DFT results

- CoPt6In in Pmmm, Fe substituting for Co, 1 in 4: DFT (PBEsol) substitution energy E_sub -0.69 eV
- β-Ga2Se3 in Cc, Mo substituting for Ga (site 1 of 2), 1 in 12: DFT (LDA) (remark: doubtful: it includes the strain energy of another functional's geometry) substitution energy E_sub 2.88 eV
- orthorhombic ordered Sn0.2Si0.8 in Imm2, lead dopant on a tin site (PbSn), site fraction 1/10: OFR2 (remark: doubtful: it includes the strain energy of another functional's geometry) substitution energy E_sub 0.66 eV
- L12 VPd3, silver dopant on a vanadium site (Ag_{V}), site fraction 1/8: PET-OMat-S (machine-learned potential) substitution energy E_sub 0.25 eV
- La2Pt4SnSi3 in C222, Ge substituting for Si (5-fold site), 1 in 9: DFT (r2SCAN) substitution energy E_sub 0.30 eV
- Sr8AuP5 in I-4, O substituting for P (site 2 of 2), 1 in 10: hybrid DFT (HSE06) (remark: doubtful: it includes the strain energy of another functional's geometry) substitution energy E_sub -1.40 eV
- triclinic MgCd3Hg3S7 in P1, aluminum dopant on a cadmium site (AlCd) (site 1 of 3), site fraction 1/6: SevenNet-l3i5 (machine-learned potential) substitution energy E_sub -0.97 eV
- orthorhombic PdGeS in Pca2_1, arsenic dopant on a germanium site (AsGe), site fraction 1/8: SCAN+rVV10 (remark: doubtful: it includes the strain energy of another functional's geometry) substitution energy E_sub 0.38 eV
- BaV2P2 in I4/mmm, S substituting for P, 1 in 10: hybrid DFT (HSE06) (remark: doubtful: it includes the strain energy of another functional's geometry) substitution energy E_sub -0.82 eV
- orthorhombic AgBiSnS4 in Imma, antimony dopant on a tin site (SbSn), site fraction 1/4: hybrid DFT (HSE06) (remark: doubtful: it includes the strain energy of another functional's geometry) substitution energy E_sub 1.15 eV
- orthorhombic Mg2SiO4 in Cmc2_1, tin dopant on a magnesium site (SnMg) (4-fold site), site fraction 1/20: DFT (r2SCAN) (remark: doubtful: the cell isn't fully relaxed) substitution energy E_sub 6.55 eV
- monoclinic In2Ge2O7, nickel dopant on an indium site (NiIn), site fraction 1/6: DFT (r2SCAN) substitution energy E_sub 3.51 eV
- cubic perovskite BaNbO3 in Pm-3m, germanium dopant on a niobium site (GeNb), site fraction 1/8: rVV10 (remark: doubtful: it includes the strain energy of another functional's geometry) substitution energy E_sub 4.11 eV
- triclinic SnSiTe3 in P-1, antimony dopant on a tin site (SbSn), site fraction 1/6: mBEEF (remark: doubtful: it includes the strain energy of another functional's geometry) substitution energy E_sub 0.60 eV
- tetragonal GaSiTe4 in I-4, aluminum dopant on a gallium site (AlGa), site fraction 1/8: hybrid DFT (HSE06) substitution energy E_sub -0.32 eV
- stannite Cu2CdSnS4, tellurium dopant on a copper site (TeCu), site fraction 1/8: MACE-MPA-0 (machine-learned potential) substitution energy E_sub 2.01 eV
- rhombohedral Sc3C2 in R-3c, lutetium dopant on a scandium site (LuSc), site fraction 1/18: hybrid DFT (HSE06) (remark: doubtful: the cells may differ in a second way, such as a distortion that only some of them made, so their differences needn't come from the stated change) substitution energy E_sub 0.18 eV
- monoclinic PdNi7Ge4 in Pm, iron dopant on a nickel site (FeNi) (site 2 of 7), site fraction 1/14: r2SCAN+rVV10 substitution energy E_sub 1.03 eV
- rhombohedral Sc2VAlO6 in R3, zirconium dopant on a vanadium site (Zr_{V}), site fraction 1/4: r2SCAN+rVV10 substitution energy E_sub -1.95 eV
- tetragonal Sr3ScIn12 in P4/mmm, cadmium dopant on an indium site (CdIn) (site 3 of 5), site fraction 1/24: hybrid DFT (HSE06) (remark: doubtful: it includes the strain energy of another functional's geometry) substitution energy E_sub 0.11 eV
- In4P3Sb in P1, Pb substituting for In (site 1 of 8), 1 in 16: DFT (LDA) (remark: doubtful: it includes the strain energy of another functional's geometry) substitution energy E_sub 1.26 eV
- La2YNi in P4mm, Pt substituting for Ni, 1 in 8: BEEF-vdW (remark: doubtful: it includes the strain energy of another functional's geometry) substitution energy E_sub -1.54 eV
- TaNb3As2P2 in P1, Ti substituting for Nb (next to 2 As and 4 P), 1 in 9: vdW-DF-cx (remark: doubtful: it includes the strain energy of another functional's geometry) substitution energy E_sub -0.08 eV
- CuSiO3 in Pmma, As substituting for O (2-fold site), 1 in 24: TM (remark: not the ground state; doubtful: it includes the strain energy of another functional's geometry) substitution energy E_sub 5.60 eV